First-principles data

Crystal	Symmetry	System	Theory	Result
In3CdLi4	#229	-	r2SCAN+rVV10	B0 38 GPa
Al4PbO8	#12	(20-1) slab	r2SCAN	surface energy γ 1.03 J/m2
VInO4	#63	-	r2SCAN	rigidity modulus 45 GPa; Young's modulus 116 GPa
ZnHf3O	#63	(130) slab	r2SCAN	E_vac − EF 3.94 eV